According to ωB97M-V//r2SCAN+rVV10, the ligand transfer F* + Sn(acac)2 → acac* + SnF(acac), which hands acac to a top Hf atom (originally bonded to 6 F) on amorphous HfOF2 (1.39 nm² cell) (remark: r2SCAN+rVV10 missed its lab check on barriers; a lower path may exist; one site of one small amorphous model) has an activation barrier relative to the adsorbed state of 0.20 eV, a transition-state energy relative to the separated reactants of -1.23 eV and a reverse activation barrier relative to the adsorbed products of 0.63 eV.
At the rev-vdW-DF2//r2SCAN+rVV10 level, the reaction GeCl3* + H* → GeCl2* + HCl(g) (elimination from an adsorbed fragment; the group's Cl leaves with the other site's H) at neighbouring atoms of two dimers in one row (Ge-GeCl3 and Ge-H) on otherwise H-terminated Ge(001)-(2×1) (A = 2.56 nm² per surface cell) (remark: not checked against measurements; its electronic state is in doubt) shows an E_act of 1.68 eV.
At the HSE06-D3(BJ)//r2SCAN+rVV10 level, the reaction O-Al(iBu)2* → O-AlH(iBu)* + Me2C=CH2 (β-hydride elimination; following O-H* + Al(iBu)3 → O-Al(iBu)2* + isobutane; the grafted Al is bonded to one O and one OH of the surface) on (101)-oriented alpha-cristobalite SiO2 with a silanol number of 4.9 OH/nm2 (all single silanols) (in-plane supercell area of 1.63 nm²) (remark: not checked against measurements; a higher saddle may lie on the way) shows a barrier height ΔE‡ of 1.80 eV and an activation barrier for the reverse reaction, starting from the adsorbed products of 0.58 eV.
According to ωB97M-V//r2SCAN+rVV10, the ligand transfer F* + AlCl2(CH3) → Cl* + AlFCl(CH3), which hands Cl to a top Hf atom (originally bonded to 6 F) on HfF4(100) (1.52 nm² cell) (remark: r2SCAN+rVV10 missed its lab check on barriers) has a transition-state energy relative to the initial state of the path of 0.08 eV, a transition-state energy relative to the separated reactants of -1.46 eV, a reverse activation barrier relative to the adsorbed products of 0.58 eV and a highest overall barrier between any state and a later state, with the desorption step counted of 2.03 eV.
At the HSE06-D3(BJ)//r2SCAN+rVV10 level, the ligand transfer F* + Ga(NMe2)3 → NMe2* + GaF(NMe2)2, which hands NMe2 to a top Zr atom (originally bonded to 6 F) on β-ZrF4(100) (1.54 nm² cell) (remark: r2SCAN+rVV10 missed its lab check on barriers; a lower path may exist) shows an activation barrier relative to the adsorbed state of 0.66 eV, a transition-state energy relative to the separated reactants of -1.12 eV and a reverse activation barrier relative to the adsorbed products of 0.10 eV.
According to HSE06-D3(BJ)//r2SCAN+rVV10, the reaction O-TaCl4* + H2O → O-TaCl3(OH)* + HCl (co-reactant's ligand exchange; following O-H* + TaCl5 → O-TaCl4* + HCl; the grafted Ta is bonded to one O of the surface; one surface proton has also moved) on amorphous Ta2O5 with 4.7 OH per nm² (1.27 nm² cell) (remark: r2SCAN+rVV10 missed its lab check on barriers; one patch of a glass that a learned potential made; the barrier may be largely the molecule's release from another site; the reference surface relaxed to a lower form) has an energy barrier relative to the adsorbed reactants of 0.96 eV, a transition-state energy relative to the separated reactants of 0.07 eV, an activation barrier for the reverse reaction, starting from the adsorbed products of 0.18 eV and an overall barrier height including desorption, max(Ej − Ei) over all states i and later states j of 1.22 eV.
At the r2SCAN+rVV10 level, the reaction La-O + CH3OH → La-OCH3 + H-O of one molecule with one La-O bond in amorphous LaAlO3 (at one 2.33 Å bond picked as typical, with the attacked La bonded to 7 O, and the leaving O to 1 Al and 2 La at angles of 98° and 131° to the bond) (remark: barely checked against measurements; a learned potential made the glass; other bonds change too; probably about 0.2 eV too low, to judge by coupled cluster on molecules; the search is unsure in glasses with a metal; the attacked bond doesn't fully break; a higher saddle may lie on the way) shows an activation energy Ea from the lowest-energy pre-reaction state at the bond of 0.93 eV.
According to RPBE//r2SCAN+rVV10, the reaction O-H* + O-SiH(NMe2)2* → (O)2SiH(NMe2)* + HNMe2 (later ligand exchange; following O-H* + SiH(NMe2)3 → O-SiH(NMe2)2* + HNMe2; the grafted Si is bonded to one O of the surface) on amorphous InGaZnO4 surface bearing 6.9 OH groups per nm² (A = 1.16 nm² per surface cell) (remark: r2SCAN+rVV10 missed its lab check on barriers; may be largely strain; one patch of a glass that a learned potential made) has an E_act, greatest rise from an energy minimum to a first-order saddle point of 1.43 eV and a reverse activation energy, taken as the largest rise from a minimum to a saddle point of 0.86 eV.
At the r2SCAN+rVV10 level, the etch step *WBr4 + *Br → WBr5(g) (the W is an adatom, and takes Br from the terrace) on W(110) with 3.5 Br/nm² on the terrace (surface area of 1.13 nm² per cell) (remark: not checked against measurements; a higher saddle may lie on the way; a structure isn't fully relaxed; other bonds change too; the saddle may be that of another motion) shows an E_act of 1.12 eV and a reverse activation barrier relative to the adsorbed products of 0.33 eV.
At the HSE06-D3(BJ)//r2SCAN+rVV10 with a CCSD(T) cluster correction level, the etch step (*Si)(*SiH)Si(OH)2 + HF(g) → (*Si)SiF(OH)2 + *SiH2 (HF breaking the Si-Si chain bond; once the site has reacted with 1 H2O) on Si(110) surface with each topmost Si atom bonded to one H atom (simulation cell of 1.25 nm²) (remark: r2SCAN+rVV10 missed its lab check on barriers) shows an activation barrier relative to the adsorbed reactants of 1.93 eV, a transition-state energy relative to the separated reactants of 1.47 eV and a reverse barrier of 2.04 eV.
At the r2SCAN+rVV10 level, the etch step ClF3(g) → ClF (near the surface, with no covalent bond to it) + F (on 1 Ge) + F (on 1 Si) (ClF3 breaking its Cl-F bond) on unpassivated Si0.5Ge0.5(100), p(2×2) buckled-dimer reconstruction (simulation cell of 1.22 nm²) (remark: not checked against measurements; no saddle was found; one random arrangement of the alloy) shows an activation energy barrier with the start of the path taken as zero of 0.00 eV.
At the rev-vdW-DF2//r2SCAN+rVV10 level, the etch step (*N)2(*NH)SiBr + HF(g) → (*N)2(*NH)SiF + HBr(g) (HF replacing Br) on β-Si3N4(0001) with 6.0 NH2 and 6.0 NH per nm² (1.50 nm² cell) (remark: r2SCAN+rVV10 missed its lab check on barriers) shows an activation barrier relative to the adsorbed reactants of 1.49 eV.
At the rev-vdW-DF2//r2SCAN+rVV10 level, the reaction O-H* + In(NMe2)3 → O-In(NMe2)2* + HNMe2 (first ligand exchange) on hydroxylated α-Al2O3(0001), with 15.3 bridging OH per nm² (1.37 nm² cell) (remark: r2SCAN+rVV10 missed its lab check on barriers; a barrierless path may exist) shows an energy barrier relative to the adsorbed reactants of 0.49 eV, a transition-state energy relative to the separated reactants of -1.75 eV, an activation barrier for the reverse reaction, starting from the adsorbed products of 0.65 eV and an overall barrier height including desorption, max(Ej − Ei) over all states i and later states j of 0.91 eV.
According to RPBE//r2SCAN+rVV10, the ligand transfer Cl* + Zn(C2H5)2 → C2H5* + ZnCl(C2H5), which hands C2H5 to a top Mg atom (originally bonded to 5 Cl) on (10-14) facet of MgCl2 (surface area of 1.56 nm² per cell) (remark: r2SCAN+rVV10 missed its lab check on barriers; a lower path may exist; the saddle may be that of another motion) has an activation barrier relative to the adsorbed state of 1.34 eV, a transition-state energy relative to the separated reactants of 1.77 eV and a reverse activation barrier relative to the adsorbed products of 0.09 eV.
At the rev-vdW-DF2//r2SCAN+rVV10 level, the etch step *OH + *OH → *O + H2O(g) (H2O forming from OH and a neighbouring OH; once the site has reacted with 2 HCl) on bare hexagonal La2O3(0001) (simulation cell of 1.20 nm²) (remark: not checked against measurements; other bonds change too; the initial surface may have a lower form) shows a forward barrier height ΔE‡ of 0.89 eV, an Ea,rev (from adsorbed products) of 0.29 eV and a maximum energy increase from any state to any later state along the reaction path, counting desorption of 1.26 eV.
According to rev-vdW-DF2//r2SCAN+rVV10, the etch step *GaCl + Cl2(g) → *GaCl-Cl + Cl (on 1 N), where Cl is shared with Ga (Cl2 splitting its Cl-Cl bond; once the site has reacted with 1 Cl2) on (10-10)-oriented GaN with a clean surface (surface area of 0.99 nm² per cell) (remark: not checked against measurements; a barrierless path may exist; a higher saddle may lie on the way; a lower path may exist; the saddle covers only a later part of the step) has a transition-state energy relative to the initial state of the path of 0.50 eV and a transition-state energy relative to the separated reactants of -2.15 eV.
At the rev-vdW-DF2 on r2SCAN+rVV10 geometries level, the reaction Hf-O + H2 → Hf-H + H-O of one molecule with one Hf-O bond in amorphous-phase Hf2Si2O5N2 (one representative reaction site, r(Hf–O) = 2.33 Å, first shell of attacked Hf: 5 O + 2 N, of leaving O: 1 Si + 2 Hf, at 87° and 108° from the O–Hf bond) (remark: barely checked against measurements; a learned potential made the glass; probably about 0.2 eV too low, to judge by coupled cluster on molecules; the search is unsure in glasses with a metal; includes the molecule's move from another atom, where it may react more easily; the attacked bond doesn't fully break) shows an activation energy Ea from the lowest-energy pre-reaction state at the bond of 1.30 eV.
At the rev-vdW-DF2 on r2SCAN+rVV10 geometries level, the reaction Nb-O + CH3OH → Nb-OCH3 + H-O of one molecule with one Nb-O bond in amorphous-phase Nb2O5 (attack on the Nb of an NbO5 unit at one 3.39 Å bond chosen for a low saddle point, leaving O shared by 2 Nb at 113° and 134° to that bond) (remark: barely checked against measurements; a learned potential made the glass; other bonds change too; probably about 0.2 eV too low, to judge by coupled cluster on molecules; the search is unsure in glasses with a metal; the attacked bond doesn't fully break) shows an activation energy Ea from the lowest-energy pre-reaction state at the bond of 0.29 eV.
At the rev-vdW-DF2//r2SCAN+rVV10 level, the reaction O-AlMe2* + H2O → O-AlMe(OH)* + CH4 (co-reactant's ligand exchange; following O-H* + AlMe3 → O-AlMe2* + CH4; the grafted Al is bonded to one O and one OH of the surface) on hydroxylated m-HfO2(-111) slab carrying 2.3 terminal OH and 2.3 bridging OH groups per square nanometre (in-plane supercell area of 1.31 nm²) (remark: r2SCAN+rVV10 missed its lab check on barriers; a higher saddle may lie on the way; the barrier may be largely the molecule's release from another site) shows an energy barrier relative to the adsorbed reactants of 0.94 eV, a transition-state energy relative to the separated reactants of -0.34 eV and an activation barrier for the reverse reaction, starting from the adsorbed products of 2.11 eV.
At the r2SCAN+rVV10 level, the reaction O-Ti(NMe2)3* + H2O → O-Ti(NMe2)2(OH)* + HNMe2 (co-reactant's ligand exchange; following O-H* + Ti(NMe2)4 → O-Ti(NMe2)3* + HNMe2; the grafted Ti is bonded to two O and one OH of the surface) on hydroxylated monoclinic ZrO2(001), with 7.5 bridging OH per nm² (1.07 nm² cell) (remark: this method missed its lab check on barriers; a higher saddle may lie on the way; a lower path may exist; the barrier may be largely the molecule's release from another site) shows an energy barrier relative to the adsorbed reactants of 1.74 eV, a transition-state energy relative to the separated reactants of 0.83 eV and an activation barrier for the reverse reaction, starting from the adsorbed products of 2.45 eV.
At the r2SCAN+rVV10 level, the reaction Zn-O + NH3 → Zn-NH2 + H-O of one molecule with one Zn-O bond in amorphous-phase ZnSnO3 (at one 1.96 Å bond picked for a low product, with the attacked Zn bonded to 4 O, and the leaving O to 3 Zn and 1 Sn at angles of 98°, 109° and 148° to the bond) (remark: barely checked against measurements; a learned potential made the glass; other bonds change too; probably about 0.2 eV too low, to judge by coupled cluster on molecules; the search is unsure in glasses with a metal; includes the molecule's move from another atom, where it may react more easily; the attacked bond doesn't fully break) shows an activation energy Ea from the lowest-energy pre-reaction state at the bond of 1.12 eV.
According to HSE06-D3(BJ)//r2SCAN+rVV10, the reaction C2H5* → H* + C2H4(g) (β-hydride elimination; the group's β H atom goes to a surface P atom that is bonded to its site) at two bonded surface atoms (In-C2H5 and bare P) on otherwise clean A-face InP(111) in the 2×2 reconstruction (A = 1.80 nm² per surface cell) (remark: not checked against measurements) has an E_act of 1.11 eV and an Ea,rev (from adsorbed products) of 0.51 eV.
According to rev-vdW-DF2//r2SCAN+rVV10, the reaction N-TaCl4* + H → N-TaCl3* + HCl (ligand's removal by a hydrogen atom; following N-H* + TaCl5 → N-TaCl4* + HCl; the grafted Ta is bonded to one N of the surface) on θ-TaN(0001) capped by a complete NH layer in place of the next N plane (A = 0.89 nm² per surface cell) (remark: not checked against measurements; its electronic state is in doubt) has an activation barrier relative to the adsorbed state of 0.05 eV and a transition-state energy relative to the separated reactants of -0.11 eV.
According to r2SCAN+rVV10, the ligand transfer O* + NbF5 → O-NbF4* + F*, which hands F to a top Sn atom (originally bonded to 5 O) on pristine rutile SnO2(110) (surface area of 1.29 nm² per cell) (remark: not checked against measurements; sensitive to the slab's thickness; the ligand ends on another atom; the saddle may be that of another motion) has an activation barrier relative to the adsorbed state of 0.28 eV, a transition-state energy relative to the separated reactants of -2.30 eV, a reverse barrier of 0.81 eV and an overall barrier (largest rise from any state to a later one) of 0.28 eV.
At the HSE06-D3(BJ)//r2SCAN+rVV10 level, the ligand transfer F* + HCOOH → HCOO* + HF, which hands HCOO to a top Sc atom (originally bonded to 5 F) on 5-coordinated surface site of ScF3 (100) (surface area of 1.62 nm² per cell) (remark: r2SCAN+rVV10 missed its lab check on barriers; a lower path may exist) shows an activation barrier relative to the adsorbed state of 1.86 eV, a transition-state energy relative to the separated reactants of 0.12 eV and a reverse activation barrier relative to the adsorbed products of 1.48 eV.
According to RPBE//r2SCAN+rVV10, the ligand transfer Cl* + Hacac → acac* + HCl, which hands acac to the added Co atom (originally bonded to 4 Cl) on CoCl2(10-14) with a single extra CoCl2 formula unit (surface area of 1.49 nm² per cell) (remark: r2SCAN+rVV10 missed its lab check on barriers; a higher saddle may lie on the way) has an activation barrier relative to the adsorbed state of 0.81 eV, a transition-state energy relative to the separated reactants of 0.39 eV, a reverse activation barrier relative to the adsorbed products of 0.39 eV and a highest overall barrier between any state and a later state, with the desorption step counted of 0.81 eV.
At the rev-vdW-DF2//r2SCAN+rVV10 level, the ligand transfer F* + TiCl4 → Cl* + TiFCl3, which hands Cl to a top Sn atom (originally bonded to 6 F; already with 2 Cl in place of as many F) on (001) facet of SnF4 (surface area of 1.65 nm² per cell) (remark: r2SCAN+rVV10 missed its lab check on barriers; a higher saddle may lie on the way; a lower path may exist) shows an activation barrier relative to the adsorbed state of 0.60 eV, a transition-state energy relative to the separated reactants of 0.27 eV, a reverse activation barrier relative to the adsorbed products of 0.44 eV and a highest overall barrier between any state and a later state, with the desorption step counted of 0.60 eV.
According to RPBE//r2SCAN+rVV10, the reaction AlCl3 → AlCl2* + Cl* (dissociative adsorption) on bare Cu(111) (0.88 nm² cell) (remark: r2SCAN+rVV10 missed its lab check on barriers; the saddle covers only part of the step) has an activation barrier relative to the adsorbed state of 0.21 eV, a transition-state energy relative to the separated reactants of 0.03 eV and a reverse barrier of 0.02 eV.
According to RPBE//r2SCAN+rVV10, the etch step SF6(g) → F and SF5, at the surface (SF6 breaking its S-F bond) on sphalerite-type ZnS(110), clean surface (surface area of 1.22 nm² per cell) (remark: not checked against measurements; a lower path may exist; no saddle was found; other bonds change too) has an activation barrier relative to the adsorbed state of 1.21 eV and an overall barrier (largest rise from any state to a later one) of 1.43 eV.
At the HSE06-D3(BJ)//r2SCAN+rVV10 level, the reaction F* + H* → HF(g) (recombinative desorption) at two neighbouring top atoms (Ge-F and Sn-H) on otherwise H-covered Ge(111) (1.25 nm² cell) (remark: r2SCAN+rVV10 missed its lab check on barriers) shows an E_act of 1.68 eV, an Ea,rev (from adsorbed products) of 0.50 eV and an energetic span δE, max(Ej − Ei) with state j after state i, desorption included of 1.68 eV.
According to rev-vdW-DF2//r2SCAN+rVV10, the reaction AsH2C(CH3)3(g) + CH3* → AsHC(CH3)3* + CH4(g) (exchange with a surface group; the molecule's H atom bonds to the surface group's C atom, and the rest of the molecule stays on the surface) at a surface Ga atom on otherwise bare GaSb(110) (with an H-terminated Sb neighbour, 1.58 nm² supercell) (remark: not checked against measurements) has an activation barrier relative to the adsorbed state of 1.19 eV, a transition-state energy relative to the separated reactants of 0.37 eV and an Ea,rev (from adsorbed products) of 1.43 eV.
At the r2SCAN+rVV10 level, the reaction Ga(C2H5)3(g) → Ga(C2H5)2* + C2H5* (dissociative adsorption; Ga(C2H5)2 goes to the N atom and C2H5 to the In atom) at two top atoms that face each other across a trough (bare In and bare N) on clean InN(10-10) (1.61 nm² cell) (remark: this method missed its lab check on barriers) shows an activation barrier relative to the adsorbed state of 0.07 eV, a transition-state energy relative to the separated reactants of -2.16 eV and a reverse barrier of 0.28 eV.